{"compound": "LaYSiO₅", "space_group": "Pc, No. 7", "system": "In replacing Si (InSi) (site 1 of 2), 1 of 4 replaced", "method": "r2SCAN meta-GGA", "calculated max. energy gap near EF [eV]": 3.354, "calculated E_gap (HOMO-LUMO) [eV]": 1.092}
{"compound": "Ga₆P₅Sb", "space_group": "Cm, No. 8", "system": "Cd replacing Ga (CdGa) (site 1 of 4), 1 of 18 replaced", "method": "HSE06 hybrid DFT", "calculated max. energy gap near EF [eV]": 1.035, "calculated E_gap (HOMO-LUMO) [eV]": 0.000}
{"compound": "In₂Al₃PAs₄", "space_group": "I-4m2, No. 119", "system": "Ge replacing As (GeAs) (site 1 of 2), 1 of 12 replaced", "method": "DFT (PBEsol)", "calculated max. energy gap near EF [eV]": 0.714, "calculated E_gap (HOMO-LUMO) [eV]": 0.000}
{"compound": "CsKNa₂Te₂", "space_group": "C2/m, No. 12", "system": "Hg replacing Na (HgNa), 1 of 8 replaced", "method": "HSE06 hybrid DFT", "calculated max. energy gap near EF [eV]": 1.114, "calculated E_gap (HOMO-LUMO) [eV]": 0.000}
{"compound": "NaLi₂LaP₂", "space_group": "P-3m1, No. 164", "system": "Cd replacing Li (CdLi), 1 of 18 replaced", "method": "DFT (PBEsol)", "calculated max. energy gap near EF [eV]": 0.681, "calculated E_gap (HOMO-LUMO) [eV]": 0.000}
{"compound": "RaGa₂SiSe₆", "space_group": "P1, No. 1", "system": "neutral H interstitial defect (Hᵢ), supercell of 30 atoms", "method": "r2SCAN meta-GGA", "calculated max. energy gap near EF [eV]": 1.107, "calculated E_gap (HOMO-LUMO) [eV]": 0.980}
{"compound": "Cd₂Si₂PAs₃", "space_group": "C2, No. 5", "system": "S replacing P (SP), 1 of 4 replaced", "method": "DFT (PBEsol)", "calculated max. energy gap near EF [eV]": 0.729, "calculated E_gap (HOMO-LUMO) [eV]": 0.000}
{"compound": "SnGe3Te4", "space_group": "Pm", "system": "Cu substituting for Ge (site 2 of 3), 1 in 12", "method": "rVV10", "calculated max. energy gap near EF [eV]": 0.407, "calculated E_gap (HOMO-LUMO) [eV]": 0.000}
{"compound": "Li₂SnGeS₄", "space_group": "Cm, No. 8", "method": "HSE06 hybrid DFT", "calculated max. energy gap near EF [eV]": 2.682, "calculated E_gap (HOMO-LUMO) [eV]": 2.682}
{"compound": "CsHS₂O₇", "space_group": "P-1, No. 2", "system": "N replacing O (NO) (site 7 of 7), 1 of 28 replaced", "method": "DFT-LDA", "calculated max. energy gap near EF [eV]": 4.327, "calculated E_gap (HOMO-LUMO) [eV]": 1.048}
{"compound": "In3Al2Sb5", "space_group": "Cm", "method": "GW (G₀W₀@r2SCAN)", "calculated max. energy gap near EF [eV]": 1.102, "calculated E_gap (HOMO-LUMO) [eV]": 1.102}
{"compound": "Sr₄PSbI₂", "space_group": "P2/m, No. 10", "system": "Sn replacing Sb (SnSb), 1 of 4 replaced", "method": "HSE06 hybrid DFT", "calculated max. energy gap near EF [eV]": 0.843, "calculated E_gap (HOMO-LUMO) [eV]": 0.843, "net magnetic moment of the simulation cell (spin only) [Bohr magnetons]": 1, "maximum local spin moment [Bohr magnetons]": 0.397}